Simulation summary

At the ωB97X-D3(BJ) level, the prereaction complex for gas-phase formation of Hf(NH₂)₂Cl₂ and HCl from Hf(NH₂)Cl₃ and NH₃ by protonolysis (calculated as a singlet) shows a H-Cl bond distance (bond that forms during the reaction) of 3.09 Å and a Mayer bond order of the new H–Cl bond made by the reaction of 0.00. At the HSE06 hybrid DFT level, the Al_Hf-Al_Zr associate in ordered Hf₀.₅Zr₀.₅O₂ (space group Pc, #7) (polar orthorhombic phase, Hf and Zr in alternate (001) planes, charge -1, spin 1/2, about C1 symmetry, nucleus: O with 1 Al at 1.99 Å, 1 Zr at 2.40 Å and 1 Hf at 2.42 Å, with the most spin) (remark: this charge is never the stable one) shows a smallest-magnitude principal value of the ¹⁷O hyperfine tensor of 74.6 MHz, an oxygen-17 hyperfine interaction tensor eigenvalue with the middle absolute value of 74.9 MHz, a ¹⁷O A-tensor eigenvalue of largest magnitude of -299 MHz and a core-polarization contribution to the ¹⁷O isotropic hyperfine coupling constant of 107 MHz. According to rev-vdW-DF2//r²SCAN+rVV10, the reaction C2H5* → H* + C2H4(g) (β-hydride elimination; the group's β H atom goes to a surface As atom that is three or more bonds from its site) at two bonded surface atoms (In-C2H5 and bare As) on otherwise adsorbate-free InAs(110) surface (surface supercell of 1.57 nm²) (remark: not checked against measurements) has a product desorption energy of 0.40 eV. According to LAK on r²SCAN geometries, an O atom (bonded to 3 In and 1 Ga; 3.84 Å from the defect) at interstitial H (charge -1; as H on metal; nearest metals In at 1.8 Å, Ga at 2.1 Å, In at 2.7 Å, In at 2.9 Å and In at 3.3 Å) in a-In-Ga-O (cation ratio In:Ga = 3:1) (remark: such values missed their lab check; a learned potential made the glass; usually not the lowest form at this charge) has a ¹⁷O QCC (C_Q) of 4.31 MHz. According to DFT (PBEsol), iron (space group Im-3m, #229) (pure shear stress on the (110) plane in the [001] direction) has an effective elastic constant of the slowest sound wave at shear strain γ = 14% of 38.8 GPa and an effective elastic constant of the slowest sound wave at shear strain γ = 21% of 8.4 GPa. At the DFT (PBEsol) level, a Cr monomer at a close-packed step on Cu(100) (remark: the same calculation in r2SCAN+rVV10 missed its lab check on barriers) shows a hopping activation energy on the upper side of the step, on the terrace of 0.445 eV, an activation energy for adatom hopping along the foot of the step of 0.282 eV, an E_hop for descent over the step (from the upper edge) of 0.811 eV, an additional step-edge barrier for hopping down, taken as descent saddle energy minus terrace saddle energy of 0.439 eV, a downhill exchange barrier at the step, from the upper edge of 0.590 eV and an Ehrlich–Schwoebel barrier for exchange (step-descent saddle energy minus terrace saddle energy) of 0.219 eV. At the rev-vdW-DF2 level, the band of the rock of CH3 bonded to Si (mixed with the Si-C stretch of CH3 bonded to Si; the 3rd highest in wavenumber of 3 such; one mode per cell) at the reacting site before the step O-H* + HfCl4 → O-HfCl3* + HCl on α-cristobalite SiO2(101) with 2.4 OSiMe3 and 2.4 OH per nm² (1.6 nm² cell) (remark: such values missed their lab check in r2SCAN+rVV10; one of several forms of this termination) shows a harmonic vibrational frequency of 683 1/cm. According to r²SCAN+rVV10, polar orthorhombic (Pca21) Hf₀.₂₅Zr₀.₇₅O₂ with Ca on 6.25% of the cation sites and compensating vacancies on 3.12% of the O sites (no applied stress, one SQS realization with cell contents Zr₂₃Hf₇Ca₂O₆₂) (remark: not checked against measurements) has a Hill bulk modulus, B_H of 205 GPa and a G_VRH of 97 GPa. At the r2SCAN meta-GGA level, a Ga atom (bonded to 4 O; 2.24 Å from the defect) at an O vacancy holding two H (charge 0; as two H on metals; the missing O was bonded to 2 Ga and 2 Zn; nearest metals Ga at 2.2 Å, Ga at 2.4 Å, Zn at 2.5 Å, Zn at 2.6 Å and Ga at 3.6 Å) in amorphous Ga-Zn oxide (Ga:Zn = 2:1) (remark: such values missed their lab check; a learned potential made the glass) shows a ⁷¹Ga quadrupole coupling C_Q (eQV_zz/h) of -12.1 MHz and a quadrupole asymmetry parameter η of 0.79. At the HSE06 hybrid DFT level, V_O defect in the interface region of HfSiO₄ on Si(001) (0.7 Å into the amorphous HfSiO4 from interface 2, the lower (001) face of Si against HfSiO4, total charge +1, reaction: H in the O vacancy → the vacancy + H on a nearby anion) (remark: one path at one site in one model; not checked against measurements) shows a barrier for the forward reaction of 2.02 eV, a reverse barrier of 1.03 eV and an energy of reaction (final minus initial state) of 0.99 eV. According to LAK on r²SCAN geometries, an In atom (bonded to 5 O; 3.17 Å from the defect) at interstitial H (charge -1; as a hydroxyl; nearest metals In at 2.5 Å, In at 2.7 Å, In at 2.9 Å, In at 2.9 Å and In at 3.1 Å) in glassy In₂O₃ (remark: such values missed their lab check, which had only other elements; a learned potential made the glass; the structure isn't a minimum in HSE06; it may ionize in a larger cell; metals trap two of the electrons, and in HSE06 such forms are almost never as stable as charge +1) has a ¹¹⁵In NQCC (C_Q) of -100 MHz. At the PBEsol on rescaled r²SCAN geometries level, a freestanding nanowire (growth direction [100], diameter 1.15 nm) of Al₃Hf (space group I4/mmm, #139) (D0₂₂ structure, 24 atoms per repeat, Al₁₈Hf₆, 300 K, current along the wire axis) (remark: not checked against measurements; partly reconstructed from the ideal cut) shows a G_ball (ΔE_F = -0.2 eV) of 3.67 G₀, a G_ball (ΔE_F = -0.1 eV) of 4.17 G₀, a G_ball (ΔE_F = +0.1 eV) of 6.61 G₀ and a G_ball (ΔE_F = +0.2 eV) of 4.28 G₀.